Calculated properties

LAK on r2SCAN geometries run on a-InGaZnO4 (low density, 5.24 g/cc), O atom (bonded to 1 Ga and 2 Zn at 1.85 to 1.99 Å), quenched structure 3, no defects (remark: such values missed their lab check; a learned potential made the glass) finished: quadrupole coupling C_Q of ¹⁷O = 4.65 MHz